Computed values

Sn4AgAuPd2 (space group P-3m1), (11-20)-oriented surface, slab thickness = 10.4 Å / DFT (PBEsol) / work function 4.46 eV
Cu8Co (space group I4/mmm), (0 0 1)-oriented surface, slab thickness = 3.6 Å / HSE06 hybrid DFT / net magnetic moment μ 0.24 μB/atom
Cs2PbGe2Te4 (space group C2/m) / DFT (PBEsol) (remark: doubtful) / electron effective mass m* 0.22 m_0
hafnium titanate (space group I4_1md) / DFT-LDA / calculated E_gap 2.36 eV; vs experimental value: HfTiO4 (orthorhombic, Pbcn): optical gap = 3.42 eV (nanostructure, nanocrystalline sputtered film, allowed indirect transition, optical transmission)
Al3In5Sb8 (space group Amm2), Se_{Sb} (site 4 of 6), 1/16 substitution / PET-OMat-S (machine-learned potential) / energy of substitution -0.63 eV
La4N2SSe2 (space group C2/m), (0 1 0)-oriented surface, slab thickness = 6.0 Å / r2SCAN meta-GGA / average nearest-neighbor distance 2.441 Å / distance between the top and bottom atomic planes of the slab 4.180 Å / shortest interatomic distance 1.975 Å
CuMnZr2 (space group P4/mmm), (1 1 0)-oriented surface, slab thickness = 6.8 Å / HSE06 hybrid DFT (remark: doubtful: it includes the strain energy of another functional's geometry) / E_surf 2.04 J/m^2
In2PdZr (space group Cmcm), (1 1 0)-oriented surface, slab thickness = 8.1 Å / r²SCAN+rVV10 / work function 3.52 eV